Ir3Co4 (Immm), at 9 GPa | PBEsol+SOC | magnetic moment per atom: 0.51 μB per atom
Pt4Ru5 (I4/mmm, No. 139), uniaxial strain ε = +1% along [110] | HSE06 | calculated band-gap energy: 0.00 eV